InSn$_{7}$ (space group P$\bar{4}$3m, no. 215)
functional: r²SCAN, at 300 K with vibrations
mean atomic volume at T = 300 K (r²SCAN, lattice vibrations included): 35.57 Å3/atom

Zn$_{3}$PI$_{3}$ (space group Pm, no. 6)
functional: r²SCAN, of the electrons alone, at long wavelengths
linear birefringence: 0.038
refractive index (RI): 2.340

cuprous chromite (space group I4$_{1}$/amd, no. 141)
functional: r²SCAN+U
electron effective mass: 1.65 mₑ

YAP (yttrium orthoaluminate), temperature: 300, grain: 20, mass of: Y, mass: 27.0
functional: Boltzmann equation in r²SCAN, with Y's mass set to 27
coherence fraction κ$_{C}$/(κ$_{P}$ + κ$_{C}$) at 300 K from r2SCAN BTE calculations with one element's mass modified: 5 %
relative weight of four-phonon processes in the scattering of heat-conducting phonons at 300 K after changing the mass of one atomic species (r2SCAN Boltzmann transport): 5 %
phonon MFP at 50% κ$_{L}$ accumulation at 300 K from the r2SCAN BTE with the atomic mass of one element modified: 41.2 nm
average lattice thermal conductivity at 300 K for a grain size of 20 nm (BTE, r2SCAN, atomic mass of one element modified): 6.64 W/(m K)

Sn$_{4}$Po$_{3}$Te (space group Pm$\bar{3}$m, no. 221)
functional: r²SCAN
net spin moment: 0.00 Bohr magnetons per atom

antimony selenobromide (space group Pnma, no. 62)
functional: GW (G0W0@r²SCAN)
calculated electronic band gap: 2.15 eV
experiment: band gap 1.84 eV (SbSI type)

In(NH$_{3}$)$_{2}$HF$_{2}$ (space group C2/m, no. 12)
functional: HSE06+D3
mean atomic volume: 9.1 Å3/atom

RhBe$_{2}$ (space group I4/mmm, no. 139)
functional: the learned potential PET-MAD
energy of the lowest-lying other structure found minus that of the crystal (machine-learning interatomic potential at its own optimised geometries): -30 meV/atom

Ba$_{2}$AsH (space group P$\bar{3}$m1, no. 164)
functional: r²SCAN
net spin moment: 0.00 Bohr magnetons per atom

Pt4Se3Br2 (space group I-4m2)
functional: r²SCAN
net spin moment: 0.00 Bohr magnetons per atom

TiNb2CN2 (space group P-3m1)
functional: linear response in r²SCAN
electron-phonon coupling strength: 1.58

sodium monouranate (space group Cmmm, no. 65)
functional: HSE06
calculated electronic band gap: 4.01 eV

Ti2NbSb (space group Ama2)
functional: r²SCAN
crystallographic density D$_{x}$: 7.16 g cm⁻³
energy above the lowest-energy combination of other phases: 5 meV/atom
cohesive energy (E$_{coh}$): 5.00 eV/atom
density of states at the Fermi level: 0.81 per eV per atom

ordered Ba$_{0.5}$Sr$_{0.5}$S (space group R$\bar{3}$m, no. 166)
functional: r²SCAN
formation energy per atom: -2.43 eV/atom

AgBiSBr2 (space group Cmcm)
functional: r²SCAN+rVV10
mean atomic volume: 25.8 Å3/atom

CsAuO (space group I4/mmm, no. 139)
functional: G0W0 with spin-orbit coupling
calculated electronic band gap: 2.96 eV